Simulation summary

With HSE06, we obtain for zirconium disilicide (ZrSi2) [Cmcm] (remark: not checked against measurements) a specific Sharvin conductance, (111) plane of 0.341 ×10¹⁵ S/m² and a direction-averaged specific Sharvin conductance of 0.310 ×10¹⁵ S/m².
Calculations on the second intermediate species formed as HF splits the silicon–germanium bond of Si(SiH3)2(OH)-GeH3 (a cluster mimicking SiGe) in aqueous solution (3 further explicit waters, etchant at 1 mol/L, associative path; at this point: with the bond broken and a new group on the center) with B3LYP-D4/C-PCM yield a Si–Ge distance to the leaving group of 4.192 Å, a d(Si–F) of the new bond of 1.655 Å and an angle between the newly formed bond and the leaving-group bond of 102 °.
Calculations on a Ga atom (bonded to 4 O at 1.81 to 1.88 Å) in amorphous InGaZnO4 of low density (5.24 g/cm³) (defect-free, quenched sample 4) with LAK on r²SCAN geometries (remark: such values missed their lab check; a learned potential made the glass) yield a NQCC C_Q for Ga-71 of 14.6 MHz.
Calculations on the 180° domain wall on (110) in polar orthorhombic (Pca21) HfO2 (with the tetragonal pattern reversed and the polar layers in register) with PBEsol (remark: not checked against measurements) yield a γDW of 165.7 mJ/m², an energy barrier for collective wall migration by one step (O remains in its cation tetrahedron) of 627.9 mJ/m² and a change in polarization across the wall, with oxygen staying in its cation tetrahedron of 108.7 μC/cm2.
Calculations on the process e⁻ + SiCl2(NH2)2 → SiCl2(NH2) + NH2⁻ (dissociative attachment, gas phase) with PBE0-D3(BJ)//ωB97X-D3(BJ) (remark: not checked against measurements) yield a thermochemical threshold at 0 K of 4.02 eV.
Calculations on gaseous MoBr2(CO)3 (name: dibromotricarbonylmolybdenum) with ωB97M-V//ωB97X-D3(BJ) (remark: a ground state's spin is unsure) yield a Mo 4d contribution to the orbital from which the electron is removed in vertical ionisation of 52 %, a Br 4p contribution to the orbital from which the electron is removed in vertical ionisation of 28 %, an O 2p contribution to the orbital from which the electron is removed in vertical ionisation of 11 %, a C 2p contribution to the orbital from which the electron is removed in vertical ionisation of 6 % and a r_rms (ionized orbital, vertical ionization) of 2.0 Å.
With RPBE//r²SCAN+rVV10, we obtain for an inhibitor layer of p-toluidine (bound by toluidine → C7H8N* + ½ H2) on bare W(110) (1.48 nm² cell) (remark: r2SCAN+rVV10 missed its lab check on layers' densities and losses) a coverage at saturation, defined by site exhaustion or by further molecules gaining over 2.0 eV less than the first of 2.0 molecules per nm².
Calculations on scission of SiHN(CH3)2* into SiN(CH3)2* and H* on the (100) face of the δ phase of Ni2Si terminated by Ni (axes b < a < c) with RPBE//rev-vdW-DF2 yield an activation energy from the adsorbed reactant of 0.22 eV.
With optB88-vdW//rev-vdW-DF2, we obtain for cyclo[CH2CH2CH2CHCHCH] adsorbed on Mo(111) (remark: the same calculation in rev-vdW-DF2 missed its lab check) an energy of formation from CH4(g) and H2(g) of 3.95 eV.
Calculations on the B_Co defect 0.9 Å beneath the Co/Si-terminated (100) surface of CoSi (structural relaxation displaces boron from the site) with r²SCAN+rVV10 on rescaled rev-vdW-DF2 geometries (remark: the same calculation in rev-vdW-DF2 missed its lab check on pure metals; the slab may have a lower magnetic state; the clean slab may be magnetic) yield a substitution energy of B for Co (B referenced to gas-phase BH3 minus 3/2 H2, Co to ferromagnetic bulk Co) of 1.22 eV.
With HSE06 (relaxed in HSE06), we obtain for amorphous indium zinc oxide (1:2 In:Zn) with one O replaced by N (on the oxygen site formerly bound to zinc at 2.00 and 2.09 Å and to indium at 2.08 and 2.09 Å) (remark: a learned potential made the glass; not checked against measurements, and a related check on crystals missed; one site in one model; may include the glass's own relaxation; includes a lasting rearrangement of the glass) a donor ionization energy (+/0) of 0.07 eV, a charge-state transition level (0/−) under the CBM of 0.64 eV, a charge-state transition level (+/0) referenced to the VBM of 2.07 eV and an acceptor ionization energy (0/−) of 1.49 eV.
Calculations on a lone Rh adatom on Rh(111) capped with one pseudomorphic Cu monolayer with r²SCAN+rVV10 (remark: not checked against measurements; the slab's magnetism may be an artefact; the added element's arrangement is assumed) yield a lowest hopping diffusion barrier of 0.064 eV and an E_exch, barrier for swapping with a top-layer atom of 0.177 eV.
With HSE06-D3(BJ)//r²SCAN+rVV10, we obtain for the reaction C2H2N3* + H* → triazole at a full inhibitor layer of 1,2,4-triazole (bound by triazole + NH2* → C2H2N3* + NH3; 3.4 per nm²) on NH2/NH-terminated amorphous Si3N4 (4.3 NH2/nm², 4.3 NH/nm²) (A = 1.16 nm² per cell) (remark: r2SCAN+rVV10 missed its lab check on layers' densities and losses; its edge-sharing tetrahedra may be unusually reactive; one patch of a glass that a learned potential made; the slab has a lower form) a reaction energy to the adsorbed products of 1.74 eV, a ΔE_rxn (separated products) of 3.88 eV and an energy required to desorb the gaseous product of 2.13 eV.
With CCSD(T) with measured sublimation enthalpies, we obtain for the reaction Ru(dmbd)(CO)3(g) + 5/4 CH3CH2OH(g) → Ru(s) + 5/4 dmbd(g) + 5/4 CH3CHO(g) + 3/2 CO2(g) (dmbd: 2,3-dimethylbutadiene) a 298 K reaction enthalpy of 0.33 eV.
With r²SCAN, we obtain for V_O near the a-HfO2/a-InGaZnO4 interface (a-InGaZnO4 side, 5.1 Å from interface 1, local coordination 2 Ga + 1 In + 1 Zn) (remark: one site in one model; shallow levels aren't counted; the defect moves or rebonds away from this site; a lower structure may be missing) a thermodynamically stable charge state for all Fermi levels in the gap of amorphous InGaZnO4 of 2 e.
Calculations on an In atom (neighbours O at 2.08, 2.14, 2.17, 2.17 and 2.23 Å; nearest metal Ga at 3.14 Å; 4.77 Å from the defect) at an O vacancy holding one H (charge 0; as H on metal; the missing O was bonded to 2 Ga; nearest metals Ga at 1.6 Å, Ga at 1.9 Å, Ga at 2.6 Å, In at 3.2 Å and Ga at 3.5 Å) in amorphous ternary oxide containing indium and gallium in a mole ratio of 1 to 2 with HSE06 on r²SCAN geometries (remark: a learned potential made the glass; it may ionize in a larger cell; this form is never the stable one in HSE06) yield a s contribution to the local spin moment in the PAW sphere of 0.003 electrons, a l = 1 projected spin population in the atom's PAW augmentation sphere of 0.001 electrons and a d-projected spin population within the atomic PAW sphere of 0.000 electrons.
With DD-PBE0, we obtain for interstitial molecular O2 in amorphous In-Ga-Zn-O with In:Ga:Zn of 1:3:2 (remark: a learned potential made the glass; not checked against measurements, and a related check on crystals missed) a (0/-2) transition level SD over void-adjacent sites of 0.26 eV, a (0/-1) transition level SD over void-adjacent sites of 0.37 eV and a (-1/-2) transition level SD over void-adjacent sites of 0.31 eV.
With r²SCAN+rVV10, we obtain for a free-standing (011) film of 10 cation layers cut from monoclinic (P21/c) Hf0.5Zr0.5O2 (Hf and Zr in alternate planes, bare) (remark: not checked against measurements) an average bond length of 2-fold coordinated surface O of 1.98 Å, a ⟨q_Bader⟩ of surface O_2c of -1.21 e, an average bond length of 3-fold coordinated surface O of 2.12 Å and a ⟨q_Bader⟩ of surface O_3c of -1.32 e.
With ωB97M-V/SMD//B3LYP-D4, we obtain for ethylenediamine-mediated hydrolysis of the Si–O linkage in the SiO2 model compound Si(OH)2F-OSi(OH)3 under aqueous conditions (plus 3 explicit H2O, etchant conc. 1 M, proceeding associatively) (remark: this method missed its lab check) an Eel(reactant complex) − Eel(separated reactants) of -102.1 kJ mol⁻¹, an electronic energy ΔE of transition state 1 (hydrogen transfer and Si–O bond formation) referenced to the free reactants of -64.4 kJ mol⁻¹, an electronic energy of INT (adduct) relative to infinitely separated reactants of -102.7 kJ mol⁻¹, an electronic energy of the second transition state (Si–O bond breaking with hydrogen transfer) with respect to the isolated reactants of -66.7 kJ mol⁻¹ and a ΔEel(separated reactants → product complex) of -85.4 kJ mol⁻¹.
Calculations on one impact of a neutral 5 eV H atom on pristine Cu(111) (normal incidence, impact parameters 0.71 and 1.90 Å to two top-layer Cu atoms, slab at 0 K, depth measured from the topmost host atom, positive inward) with r²SCAN molecular dynamics (remark: one trajectory, not a mean; leaves out the loss to the electrons, which may be larger) yield a depth of the impinging particle after 9.8 fs of simulation time of -0.35 Å, a depth of the impinging particle after 11.7 fs of simulation time of -0.32 Å, a depth of the impinging particle after 13.5 fs of simulation time of -0.39 Å, a depth of the impinging particle after 15.9 fs of simulation time of -0.66 Å, a depth of the impinging particle after 17.9 fs of simulation time of -1.25 Å and a depth of the impinging particle after 19.6 fs of simulation time of -1.84 Å.
Calculations on an unsupported 0.44-nm-thick nanosheet with (0001) faces, made of tantalum disilicide (TaSi2) [P6_222] (conduction along [10-10] at 300 K, 2 atomic planes thick) with PBEsol on rescaled r²SCAN geometries (remark: not checked against measurements) yield a width-normalised ballistic conductance for a chemical potential shift of -0.2 eV of 3.85 G₀/nm, a width-normalised ballistic conductance for a chemical potential shift of -0.1 eV of 4.38 G₀/nm, a width-normalised ballistic conductance for a chemical potential shift of +0.1 eV of 4.35 G₀/nm and a width-normalised ballistic conductance for a chemical potential shift of +0.2 eV of 3.57 G₀/nm.
With r²SCAN ΔSCF, we obtain for N on O's site next to a vacancy of O in cubic Sc2O3 [Ia-3] (charge +1, atom: Sc with 1 N at 1.99 Å and 4 O at 2.02 to 2.14 Å, 2.0 Å from the defect) (remark: such values missed their lab check, which had only other elements) a Sc 2p XPS chemical shift vs. the equivalent site in the defect-free crystal of -0.82 eV, a Sc 2p core-level shift with respect to the site-averaged pristine bulk value of -0.85 eV, a Sc 2p initial-state CLS vs. the equivalent site in defect-free bulk of -0.58 eV and a core-hole screening component of the scandium 2p XPS chemical shift vs. the same crystallographic site in the defect-free crystal of -0.24 eV.
Calculations on an isolated system of one neutral sodium atom and one neutral palladium atom (unrestricted formalism, lowest electronic state obtained) with scalar-relativistic LDA (remark: unlike r2SCAN's) yield a number of spin-up minus spin-down electrons with the atoms 0.35 Å apart of 1 and a number of spin-up minus spin-down electrons with the atoms 0.6 Å apart of 3.
Calculations on H⁻ production by DEA to gas-phase SbH2(SiH3) with SbH(SiH3) as the neutral fragment with r²SCAN-D4//ωB97X-D3(BJ) (remark: not checked against measurements) yield a thermochemical threshold at 0 K of 2.02 eV.